DFT results

[LAK on r2SCAN geometries] InGaZnO4 in the amorphous state, O atom (bonded to 2 Ga and 1 Zn; 1.68 Å from the defect) at interstitial H (charge -1; as a hydroxyl; nearest metals Zn at 2.6 Å, Ga at 2.7 Å, In at 2.7 Å, Zn at 2.8 Å and Ga at 2.8 Å) (remark: such values missed their lab check; a learned potential made the glass; metals trap two of the electrons, and in HSE06 such forms are almost never as stable as charge +1): electric quadrupole coupling constant C_Q of the O-17 nucleus = 3.76 MHz